Calculated properties

We ran LDA on K₂Ag₂TiS₄ (C222) (remark: without LO-TO splitting) and found that its top optical phonon is 421 cm⁻¹.
We ran PBEsol on WPt2 (Immm) (-2.25% uniaxial strain along [100]) (remark: without LO-TO splitting) and found that its top optical phonon is 189 cm⁻¹.
When BaSrMg₄In₂Ga₂ (Amm2) is calculated with PET-OMat-S (machine-learned potential) (remark: without LO-TO splitting), the top optical phonon is 219 cm⁻¹.
When RbMgSbI₆ (P312) (at 8 GPa) is calculated with PBEsol (remark: without LO-TO splitting), the top optical phonon is 288 cm⁻¹.
We ran PBEsol on NiSn₂ (Fm3̄m) (remark: without LO-TO splitting) and found that its top optical phonon is 167 cm⁻¹.
When Zn3Au4Sn (Im-3m) is calculated with PET-OMat-S (machine-learned potential) (remark: without LO-TO splitting), the top optical phonon is 159 cm⁻¹.
We ran HSE06 on V₃Ru (Immm) (remark: without LO-TO splitting) and found that its top optical phonon is 341 cm⁻¹.
When CaMgSe₂ (P4/mmm) is calculated with optB88-vdW (remark: without LO-TO splitting), the top optical phonon is 235 cm⁻¹.
When CdZn2Se3 (P3m1) (at 4.5 GPa) is calculated with PET-OMAD-S (machine-learned potential) (remark: without LO-TO splitting), the top optical phonon is 249 cm⁻¹.
When L12 FePt3 (Pm-3m) is calculated with r²SCAN (remark: not the ground state; without LO-TO splitting), the top optical phonon is 187 cm⁻¹.
When BeZnS₂ (I4̄2d) is calculated with SG4 (remark: without LO-TO splitting), the top optical phonon is 576 cm⁻¹.
When ordered Cd₀.₄Zn₀.₆Te (I4̄m2) is calculated with PBEsol (remark: without LO-TO splitting), the top optical phonon is 190 cm⁻¹.